Simulation summary

formula & system & theory & remark & result \\
\hline
free-standing (011) slab of polar orthorhombic (Pca21) Hf0.5Zr0.5O2 with 8 cation layers & polarization along c, alternating Hf and Zr planes, biaxially strained by -3%, passivated with 1 OH⁻ (positive face) and 1 H⁺ (negative face) per 35 Å² cell & r²SCAN+rVV10 & not checked against measurements; it may have no barrier to the lower form; only metastable & E_surf (mean of both faces, relative to the equally strained crystal and free H2O at 0 K) 1.36 J/m^2; energy referenced to zero-strain bulk m-phase (P21/c) and free H2O at 0 K 489.3 meV per cation; relative energy (vs. this slab's lowest-energy structure found) 14 meV per cation \\
a free-standing (211) film of 5 cation layers cut from antipolar orthorhombic (Pbca) ZrO2 & indexed on a 10.1 × 5.3 × 5.1 Å cell, with 4 × (O replaced by NH) on each face per 91 Å² cell & r²SCAN+rVV10 & not checked against measurements & E_surf (mean of both faces, relative to the crystal and free NH3 and H2O at 0 K) 2.24 J/m^2; formation energy relative to bulk monoclinic P21/c and gas-phase NH3 and H2O at 0 K 658.0 meV per cation; energy of the parent bulk crystal relative to the bulk monoclinic (P21/c) phase 21.0 meV per cation; E(products) − E(reactants) per O replaced by NH when the bare slab reacts with NH3 and liberates H2O 1.075 eV \\